First-principles data

formula & symmetry & case & theory & remark & result & expt. \\
\hline
AuAg$_4$ & - & (001) thin film, about 10 Å thick ({100} on the underlying cubic axes), with Li for the outermost Ag & r²SCAN & - & mean density of states in a window of roughly ±0.2 eV centred on E$_F$ 0.326 states/eV per atom & - \\
AuAgBiSe$_3$ & No. 11 & - & GGA-PBEsol & - & minimum interatomic distance 2.494 Å & - \\
Ti4CoZn3 & P4/mmm & - & HSE06 & - & calculated band gap 0.00 eV & - \\
Zr$_3$Rh$_2$PdIn$_3$ & No. 189 & - & MS-PBEl & - & mean density of states in a window of roughly ±0.4 eV centred on E$_F$ 0.495 states/eV per atom & - \\
Ba$_3$Nb$_4$O$_{12}$ & No. 229 & substitutional Ca on the Ba site, 1 in 6 & GGA-PBEsol & doubtful & mean density of states in a window of roughly ±0.4 eV centred on E$_F$ 0.170 states/eV per atom & - \\
Au3Ag7Zn & P3 & Cu substituting for Au, 1 in 9 & HISS & doubtful & mean density of states in a window of roughly ±0.4 eV centred on E$_F$ 0.197 states/eV per atom & - \\
Ca$_2$SnO$_4$ & No. 55 & substitutional Hf on the Sn site, 1 in 4 & HSE06 & - & calculated widest gap in the density of states around E$_F$ 4.586 eV; calculated highest occupied to lowest unoccupied eigenvalue gap 4.586 eV & undoped Ca2SnO4 (Pbam): band gap = 5.05 eV \\
YPd$_2$Au$_8$ & - & (100) thin film, about 7 Å thick (on the ordered crystal's own axes), with Li for the outermost Au & MVS & - & WF 3.78 eV & - \\
ZrCoGe & No. 129 & - & r²SCAN & - & mean density of states in a window of roughly ±0.2 eV centred on E$_F$ 0.773 states/eV per atom & - \\
alpha-B & R-3m & (10-11) surface, 4.0 Å film & WC & - & VBM depth below vacuum 5.33 eV & - \\
(1 1 0)-oriented Ba$_2$EuReO$_6$ surface & No. 225 & 11.9 Å film & GGA-PBEsol & not the ground state & total magnetic moment per atom 0.73 μ_B/atom & - \\
Ba$_2$CaB$_2$Se$_2$S$_4$ & No. 2 & - & GGA-PBEsol & - & calculated band gap 1.82 eV & - \\